At the r2SCAN+U+rVV10 shifted to the HSE06 gap level, In4Mn3Cl10 in I4/mmm shows a refractive index at long wavelengths of 2.05, an electronic permittivity of 4.20, a refractive index at 589 nm of 2.13, a birefringence at long wavelengths of 0.020, a birefringence at 589 nm of 0.022 and a Abbe number of 19.
According to r2SCAN shifted to the HSE06 gap + spin-orbit coupling, Bi2TeSeBr2 in P3m1 has a refractive index at long wavelengths of 3.32, an electronic permittivity of 11.0, a refractive index at 589 nm of 3.66, a birefringence at long wavelengths of 0.489, a birefringence at 589 nm of 0.364 and an onset of direct absorption at 1 per μm of 0.70 eV.